Relaxed structures from a DFT study of interstitial Zn at the perfect screw dislocation in GaAs (F-43m)

They can include metastable forms and reference structures, such as a clean host or a free molecule. Learned potentials proposed many of the starting structures, and made any amorphous part.

The defect in the dipole's cell (As288Ga288Zn, charge -2), relaxed in r2SCAN:
577
Lattice="21.2493 -19.6576 2.0034 20.655 19.6576 -2.0062 0 0 16.0337" pbc="T T T"
Ga 30.107 10.235 -0.961
As 13.845 9.344 -0.758
Ga 13.843 6.893 -0.686
As 27.773 9.477 -0.748
As 25.468 6.179 -0.563
Ga 16.16 10.175 -0.601
Ga 23.129 10.256 -0.566
As 16.159 12.626 -0.562
Ga 25.431 13.561 -0.588
As 18.516 6.116 -0.509
Ga 20.827 6.958 -0.49
As 20.817 9.413 -0.529
As 23.12 12.714 -0.503
Ga 18.465 13.47 -0.471
Ga 18.545 3.664 -0.367
As 18.445 15.923 -0.319
Ga 20.739 16.781 -0.288
Ga 33.892 0.327 -0.008
Ga 40.721 0.393 0.034
As 20.655 19.23 -0.016
Ga 5.788 0.486 0.116
Ga 14.121 -2.957 0.377
Ga 28.009 -2.851 0.445
Ga 29.859 0.653 0.354
As 5.687 2.925 0.385
Ga 35.982 3.604 0.466
Ga 8.002 3.702 0.615
As 11.852 -3.882 0.693
As 33.676 2.746 0.656
As 8.011 6.167 0.724
As 30.413 -6.95 0.806
Ga 11.811 -6.298 0.777
Ga 31.29 6.949 0.92
As 10.34 9.407 0.965
As 31.292 9.411 0.993
As 9.46 -6.966 1.127
Ga 10.332 6.95 1.051
Ga 32.752 -6.213 1.158
As 32.725 -3.78 1.217
As 28.934 6.28 1.226
Ga 12.674 10.178 1.207
As 12.727 2.784 1.322
Ga 28.95 3.861 1.312
Ga 26.616 10.287 1.299
As 15.022 6.084 1.363
Ga 24.308 6.993 1.449
As 17.331 9.371 1.421
As 24.3 9.452 1.424
As 26.617 12.748 1.369
Ga 14.986 13.444 1.431
Ga 7.041 -2.766 1.532
Ga 15.034 3.629 1.511
As 21.995 6.15 1.523
Ga 17.337 6.917 1.47
Ga 19.642 10.212 1.474
As 19.632 12.666 1.527
Ga 21.938 13.511 1.525
As 4.742 -3.637 1.59
Ga 35.021 -2.967 1.581
As 26.668 2.899 1.573
Ga 31.811 -0.866 1.707
As 10.71 -0.567 1.658
As 19.713 2.844 1.674
Ga 22.019 3.693 1.66
As 21.905 15.964 1.686
Ga 12.944 0.369 1.911
Ga 26.588 0.42 1.866
As 17.497 -0.459 2.014
As 34.972 -0.51 2.029
As 24.317 -0.405 1.965
Ga 2.275 0.438 2.012
Ga 19.79 0.396 1.958
As 6.958 -0.331 2.098
Ga 37.269 0.355 2.058
As 20.002 -16.813 2.307
Ga 22.302 -15.957 2.314
As 22.196 -3.696 2.27
Ga 17.569 -2.91 2.264
Ga 24.504 -2.846 2.3
As 22.281 -13.503 2.446
As 19.922 -6.993 2.434
Ga 22.234 -6.148 2.431
As 15.268 -3.756 2.398
As 37.17 2.802 2.42
Ga 4.531 3.734 2.407
Ga 17.623 -12.749 2.502
Ga 24.592 -12.663 2.513
As 17.619 -10.289 2.547
As 24.591 -10.207 2.536
Ga 19.932 -9.449 2.489
Ga 15.279 -6.21 2.538
As 29.263 -3.617 2.524
As 15.31 -13.586 2.609
As 26.907 -6.91 2.578
Ga 10.611 -2.913 2.613
Ga 26.904 -9.358 2.662
Ga 29.231 -6.066 2.73
As 9.175 3.014 2.716
Ga 12.966 -9.481 2.768
As 12.969 -7.029 2.777
Ga 32.488 3.643 2.796
As 32.477 6.109 2.86
Ga 29.924 0.702 2.95
Ga 9.075 0.611 3.066
As 11.526 6.109 3.124
Ga 30.114 10.246 3.05
As 33.925 -7.038 3.202
Ga 8.29 -6.098 3.195
Ga 11.524 3.644 3.22
Zn 31.584 -3.013 3.263
As 30.124 3.082 3.288
Ga 13.849 6.909 3.326
Ga 27.778 7.024 3.287
As 13.844 9.362 3.255
As 27.78 9.478 3.277
As 8.315 -3.626 3.366
As 25.469 6.182 3.448
Ga 16.16 10.184 3.409
Ga 23.125 10.25 3.444
As 16.155 12.636 3.448
Ga 25.427 13.552 3.413
As 18.508 6.106 3.498
Ga 20.821 6.951 3.517
As 20.813 9.407 3.478
As 23.117 12.706 3.503
Ga 18.462 13.476 3.54
As 36.223 -3.764 3.581
As 16.219 2.805 3.576
Ga 18.533 3.65 3.643
Ga 25.497 3.721 3.565
Ga 38.517 -2.92 3.705
Ga 3.545 -2.832 3.653
As 23.187 2.882 3.682
As 18.435 15.93 3.693
Ga 20.73 16.785 3.724
As 27.859 -0.338 3.862
As 38.472 -0.47 4.004
As 3.386 -0.393 3.996
As 20.949 -0.43 3.984
Ga 16.261 0.367 3.958
Ga 23.227 0.431 3.955
Ga 40.752 0.394 4.032
As 20.65 19.234 4.015
As 13.932 -0.485 4.063
Ga 33.825 0.332 4.148
Ga 5.651 0.443 4.077
Ga 21.035 -2.88 4.246
As 31.569 -0.624 4.234
As 23.478 -16.771 4.294
Ga 18.819 -16.006 4.348
As 18.734 -3.733 4.282
Ga 18.761 -6.186 4.433
As 25.703 -3.633 4.364
Ga 14.078 -2.929 4.384
Ga 28.033 -2.785 4.397
As 5.709 2.91 4.394
As 18.8 -13.547 4.485
As 25.763 -13.47 4.523
Ga 21.11 -12.701 4.461
As 21.105 -10.243 4.496
Ga 23.421 -9.398 4.525
As 16.452 -7.026 4.527
As 23.414 -6.942 4.46
Ga 25.733 -6.09 4.54
Ga 35.969 3.613 4.491
Ga 16.456 -9.481 4.569
Ga 14.145 -12.765 4.661
Ga 28.078 -12.642 4.689
As 14.146 -10.311 4.723
As 28.084 -10.191 4.688
As 11.744 -3.663 4.679
As 33.667 2.769 4.697
Ga 7.996 3.839 4.673
As 7.989 6.259 4.746
As 30.423 -6.938 4.807
Ga 11.759 -6.149 4.777
Ga 30.41 -9.39 4.91
Ga 31.283 6.935 4.935
As 10.343 9.421 4.97
As 31.288 9.4 4.999
As 9.452 -6.946 5.143
Ga 10.335 6.967 5.054
Ga 32.772 -6.222 5.189
As 32.801 -3.813 5.235
Ga 12.676 10.182 5.23
As 28.951 6.188 5.252
Ga 26.604 10.295 5.307
As 12.72 2.733 5.361
Ga 28.954 3.728 5.392
As 15.017 6.066 5.372
As 17.33 9.367 5.427
As 24.295 9.445 5.432
As 26.6 12.746 5.381
Ga 7.06 -2.807 5.506
Ga 15.031 3.604 5.529
As 21.99 6.15 5.53
Ga 17.333 6.91 5.479
Ga 24.303 6.986 5.46
Ga 19.643 10.211 5.482
As 19.637 12.667 5.533
Ga 14.988 13.445 5.45
Ga 21.945 13.516 5.532
As 4.747 -3.652 5.59
Ga 35.06 -2.961 5.608
As 26.642 2.918 5.588
Ga 9.038 0.56 5.672
As 19.713 2.844 5.678
Ga 22.02 3.695 5.666
As 21.916 15.972 5.689
Ga 19.775 0.394 5.935
Ga 26.722 0.468 5.855
As 17.493 -0.468 5.96
As 35.072 -0.522 6.038
As 6.831 -0.386 6.027
As 24.414 -0.384 5.972
Ga 37.319 0.349 6.05
Ga 12.847 0.329 6.126
Ga 2.281 0.438 6.06
As 20.005 -16.814 6.315
Ga 22.304 -15.961 6.319
As 22.205 -3.687 6.284
Ga 17.56 -2.915 6.259
Ga 24.512 -2.83 6.312
As 19.926 -6.987 6.448
Ga 22.239 -6.142 6.442
As 15.26 -3.765 6.379
As 37.181 2.795 6.424
Ga 4.528 3.733 6.389
As 22.288 -13.505 6.453
Ga 17.622 -12.744 6.515
Ga 24.598 -12.658 6.521
As 24.595 -10.204 6.544
Ga 19.934 -9.444 6.501
Ga 15.276 -6.218 6.533
As 29.264 -3.617 6.543
As 15.311 -13.579 6.63
As 17.621 -10.284 6.561
As 26.916 -6.913 6.583
As 9.169 2.874 6.648
Ga 12.96 -9.485 6.744
Ga 26.915 -9.369 6.663
As 12.959 -7.029 6.724
Ga 29.244 -6.073 6.74
Ga 10.609 -3.014 6.825
Ga 32.418 3.609 6.835
As 32.457 6.088 6.877
Ga 31.613 -2.898 7.138
As 10.693 -0.589 7.08
As 31.68 -0.477 7.059
As 11.51 6.106 7.125
Ga 30.107 10.234 7.057
As 33.928 -7.036 7.235
Ga 8.269 -6.106 7.215
Ga 11.48 3.645 7.195
As 30.103 2.858 7.343
Ga 13.844 6.891 7.331
Ga 27.771 7.031 7.266
As 13.848 9.341 7.259
As 27.773 9.477 7.272
As 8.272 -3.648 7.405
Ga 16.162 10.174 7.417
Ga 25.432 13.561 7.429
As 18.517 6.115 7.507
As 25.468 6.178 7.456
Ga 20.828 6.957 7.527
As 20.817 9.413 7.487
Ga 23.13 10.256 7.452
As 16.162 12.626 7.456
As 23.12 12.714 7.514
Ga 18.467 13.471 7.547
As 36.234 -3.767 7.61
As 16.244 2.808 7.592
Ga 18.545 3.664 7.65
Ga 25.493 3.718 7.604
Ga 38.52 -2.915 7.728
Ga 3.56 -2.824 7.655
As 23.18 2.883 7.69
As 18.448 15.924 7.7
Ga 20.741 16.782 7.73
As 27.769 -0.402 7.93
Ga 23.22 0.429 7.932
As 14.183 -0.507 8.05
As 38.448 -0.468 8.035
As 3.488 -0.381 8.015
As 20.922 -0.425 7.979
Ga 16.425 0.374 7.961
As 20.655 19.231 8.002
Ga 33.755 0.278 8.052
Ga 40.722 0.394 8.052
Ga 5.788 0.486 8.133
As 23.473 -16.768 8.307
As 18.721 -3.726 8.288
Ga 21.025 -2.874 8.251
Ga 18.821 -16.003 8.356
Ga 18.751 -6.181 8.441
As 25.69 -3.662 8.369
Ga 14.121 -2.957 8.394
Ga 28.008 -2.82 8.432
Ga 29.967 0.539 8.383
As 5.688 2.926 8.401
As 18.804 -13.547 8.492
As 25.765 -13.47 8.535
Ga 21.112 -12.703 8.466
As 21.107 -10.248 8.503
Ga 23.42 -9.405 8.533
As 16.439 -7.02 8.537
As 23.41 -6.952 8.468
Ga 25.727 -6.11 8.546
Ga 35.96 3.6 8.486
Ga 16.444 -9.478 8.579
Ga 8.003 3.702 8.631
Ga 14.123 -12.759 8.674
Ga 28.073 -12.623 8.732
As 14.123 -10.291 8.731
As 28.08 -10.177 8.714
As 11.852 -3.882 8.709
As 33.665 2.734 8.689
As 8.011 6.167 8.74
As 30.416 -6.94 8.82
Ga 11.811 -6.298 8.794
Ga 30.415 -9.396 8.923
Ga 31.285 6.95 8.94
As 10.341 9.407 8.98
As 31.291 9.412 9.011
As 9.46 -6.966 9.143
Ga 10.332 6.949 9.066
Ga 32.74 -6.167 9.183
As 32.735 -3.719 9.224
As 28.938 6.257 9.244
Ga 12.674 10.177 9.218
As 12.727 2.783 9.338
Ga 28.968 3.829 9.324
Ga 26.616 10.287 9.318
As 15.024 6.08 9.378
As 17.333 9.369 9.437
As 24.3 9.452 9.441
As 26.617 12.748 9.387
Ga 14.989 13.445 9.447
Ga 7.041 -2.766 9.548
Ga 15.034 3.626 9.527
As 21.995 6.15 9.54
Ga 17.338 6.915 9.487
Ga 24.308 6.993 9.467
Ga 19.644 10.211 9.491
As 19.634 12.665 9.544
Ga 21.94 13.511 9.542
As 4.742 -3.637 9.606
Ga 35.037 -2.935 9.605
As 26.673 2.894 9.591
As 10.71 -0.568 9.674
As 19.712 2.844 9.691
Ga 22.018 3.693 9.678
As 21.907 15.964 9.702
Ga 12.944 0.369 9.928
Ga 26.613 0.415 9.893
As 17.497 -0.459 10.031
As 34.949 -0.502 10.028
As 24.332 -0.401 9.982
Ga 2.275 0.438 10.03
Ga 19.79 0.396 9.975
As 6.958 -0.331 10.115
Ga 37.237 0.353 10.064
As 20.003 -16.812 10.326
Ga 22.302 -15.956 10.332
As 22.198 -3.696 10.287
Ga 17.568 -2.909 10.281
Ga 24.506 -2.84 10.317
Ga 22.235 -6.147 10.448
As 15.267 -3.755 10.415
As 37.165 2.801 10.433
Ga 4.531 3.734 10.424
As 22.282 -13.501 10.463
Ga 17.62 -12.75 10.519
Ga 24.593 -12.66 10.529
Ga 19.932 -9.448 10.506
As 19.923 -6.992 10.451
As 15.309 -13.588 10.627
As 17.62 -10.289 10.564
As 24.594 -10.204 10.553
As 26.913 -6.904 10.596
Ga 15.278 -6.21 10.555
As 29.264 -3.621 10.551
Ga 10.611 -2.913 10.63
Ga 26.909 -9.354 10.678
As 9.175 3.014 10.732
Ga 12.965 -9.481 10.786
As 12.968 -7.029 10.794
Ga 29.245 -6.076 10.757
Ga 30.048 0.619 10.837
Ga 32.472 3.645 10.802
As 32.475 6.111 10.878
Ga 9.075 0.61 11.083
As 11.526 6.107 11.14
Ga 30.113 10.246 11.067
As 33.928 -7.036 11.205
Ga 8.29 -6.098 11.212
Ga 31.586 -2.82 11.174
Ga 11.524 3.643 11.237
As 30.13 3.017 11.29
Ga 13.85 6.905 11.339
Ga 27.783 7.016 11.297
As 13.846 9.357 11.263
As 27.782 9.472 11.293
As 8.315 -3.626 11.383
Ga 16.162 10.181 11.424
Ga 25.427 13.553 11.43
As 18.508 6.105 11.516
As 25.471 6.181 11.464
Ga 20.821 6.951 11.534
As 20.813 9.407 11.495
Ga 23.125 10.25 11.461
As 16.158 12.633 11.462
As 23.117 12.706 11.52
As 36.229 -3.763 11.597
As 16.219 2.805 11.594
Ga 25.5 3.72 11.574
Ga 18.464 13.475 11.556
Ga 38.522 -2.916 11.723
Ga 3.546 -2.832 11.67
As 23.188 2.883 11.698
Ga 18.533 3.65 11.66
As 18.44 15.929 11.708
Ga 20.733 16.785 11.741
As 27.915 -0.313 11.874
As 38.462 -0.465 12.009
As 3.386 -0.393 12.014
As 20.951 -0.43 12
Ga 16.261 0.367 11.975
Ga 23.231 0.43 11.968
Ga 40.745 0.394 12.047
As 20.647 19.233 12.029
As 13.932 -0.485 12.08
Ga 33.741 0.276 12.096
Ga 5.652 0.442 12.094
As 31.523 -0.646 12.227
As 23.478 -16.771 12.311
As 18.734 -3.733 12.298
Ga 21.035 -2.879 12.261
Ga 18.813 -16.007 12.364
Ga 18.761 -6.186 12.449
As 25.711 -3.632 12.377
Ga 14.077 -2.929 12.401
Ga 28.027 -2.746 12.41
As 5.708 2.91 12.411
As 18.799 -13.548 12.501
As 25.763 -13.471 12.54
Ga 21.109 -12.701 12.477
As 21.106 -10.243 12.512
Ga 23.421 -9.398 12.541
As 16.452 -7.025 12.544
As 23.416 -6.941 12.476
Ga 35.954 3.599 12.5
Ga 16.456 -9.481 12.585
Ga 25.735 -6.089 12.557
Ga 14.142 -12.765 12.676
Ga 28.077 -12.644 12.705
As 14.146 -10.311 12.74
As 28.083 -10.193 12.705
As 11.744 -3.663 12.696
As 33.655 2.735 12.689
Ga 7.996 3.837 12.69
As 30.423 -6.949 12.83
Ga 11.759 -6.149 12.794
As 7.988 6.257 12.763
Ga 30.411 -9.401 12.929
Ga 31.284 6.935 12.945
As 10.343 9.415 12.988
As 31.288 9.4 13.016
Ga 10.335 6.962 13.071
As 9.452 -6.946 13.16
Ga 32.773 -6.237 13.187
As 32.788 -3.817 13.178
Ga 12.678 10.172 13.237
As 28.955 6.177 13.264
Ga 26.604 10.294 13.32
As 12.72 2.733 13.378
Ga 28.958 3.709 13.364
As 15.016 6.067 13.389
As 17.33 9.366 13.444
As 24.296 9.445 13.449
As 26.601 12.746 13.397
Ga 7.061 -2.807 13.523
Ga 15.03 3.605 13.546
As 21.99 6.15 13.547
Ga 17.333 6.909 13.496
Ga 24.303 6.986 13.474
Ga 19.643 10.21 13.499
As 19.637 12.667 13.549
Ga 14.989 13.44 13.462
Ga 21.945 13.515 13.549
As 4.748 -3.652 13.607
Ga 35.057 -2.964 13.616
As 26.644 2.916 13.6
Ga 9.038 0.56 13.689
As 19.713 2.844 13.695
Ga 22.02 3.695 13.68
As 21.917 15.971 13.706
Ga 26.728 0.464 13.84
Ga 19.775 0.394 13.95
As 17.492 -0.467 13.977
As 35.067 -0.511 13.99
As 6.831 -0.386 14.044
As 24.419 -0.384 13.986
Ga 12.847 0.329 14.143
Ga 2.279 0.438 14.076
Ga 37.322 0.354 14.061
As 20.004 -16.814 14.329
Ga 22.303 -15.962 14.335
As 22.205 -3.688 14.298
Ga 17.56 -2.915 14.276
Ga 24.512 -2.83 14.321
As 15.26 -3.764 14.396
As 37.182 2.798 14.433
Ga 4.527 3.731 14.405
As 22.287 -13.506 14.469
Ga 17.618 -12.749 14.53
Ga 24.597 -12.66 14.538
Ga 19.933 -9.446 14.517
As 19.925 -6.989 14.464
Ga 15.276 -6.218 14.55
Ga 22.238 -6.143 14.457
As 15.306 -13.589 14.644
As 17.619 -10.288 14.577
As 24.594 -10.206 14.56
As 26.912 -6.918 14.601
As 29.242 -3.627 14.561
Ga 26.914 -9.374 14.681
As 12.959 -7.029 14.741
As 9.169 2.873 14.665
Ga 12.96 -9.486 14.76
Ga 29.24 -6.086 14.762
Ga 10.609 -3.014 14.843
Ga 32.448 3.605 14.812
As 32.458 6.086 14.888
Ga 31.611 -3.032 15.134
As 10.693 -0.589 15.097
As 11.509 6.106 15.144
As 33.933 -7.048 15.233
Ga 8.269 -6.106 15.232
Ga 11.48 3.645 15.212
As 31.684 -0.558 15.255
Ga 27.771 7.031 15.27
As 8.272 -3.648 15.423
As 30.111 2.911 15.362
As 36.23 -3.769 15.617
As 16.244 2.81 15.609
Ga 25.493 3.719 15.612
Ga 38.519 -2.919 15.738
Ga 3.561 -2.824 15.673
As 23.18 2.883 15.705
As 27.743 -0.426 15.943
Ga 23.217 0.429 15.942
As 38.444 -0.471 16.048
As 3.488 -0.381 16.03
As 20.921 -0.426 15.994
Ga 16.425 0.375 15.977
As 14.183 -0.507 16.067
As 23.472 -16.769 16.323
As 18.722 -3.726 16.304
Ga 21.026 -2.875 16.266
Ga 18.824 -16.003 16.37
As 25.684 -3.662 16.38
As 18.804 -13.547 16.507
Ga 21.112 -12.703 16.482
As 21.106 -10.249 16.519
Ga 23.419 -9.406 16.55
As 23.407 -6.954 16.484
Ga 18.751 -6.182 16.457
As 25.763 -13.472 16.551
Ga 16.444 -9.48 16.595
As 16.439 -7.021 16.554
Ga 25.723 -6.112 16.564
Ga 14.125 -12.761 16.685
Ga 28.071 -12.627 16.749
As 14.123 -10.292 16.747
As 28.077 -10.182 16.731
Ga 30.411 -9.403 16.942
